Computed values

Within r2SCAN, Mg3Zn8GaTe12(100) [P1, #1] is found to have a surface energy γ of 0.38 J/m2.
Within r2SCAN+rVV10, MgBeTe2(100) [I-42d, #122] is found to have a surface energy γ of 0.65 J/m2.
TiPd4Zn3(001) [P21, #4] was studied in r2SCAN, where its surface energy γ equals 1.18 J/m2.
Within r2SCAN, LuAg4Sc3S8(011) [Pm, #6] (remark: perhaps lowered by a distortion) is found to have a surface energy γ of 0.53 J/m2.
The (0001) surface of Zr4SiC3 [P63/mmc] was studied in r2SCAN, where its surface energy γ equals 2.24 J/m2.
VIr2N(0001) [R3m, #160] was studied in r2SCAN, where its surface energy γ equals 1.98 J/m2.
CrB-type PrNi(010) (no spin) was studied in r2SCAN, where its surface energy γ equals 0.70 J/m2.
Cd4Ta3SbO14(10-11) [R-3m, #166] was studied in r2SCAN (remark: may be polar), where its surface energy γ equals 1.45 J/m2.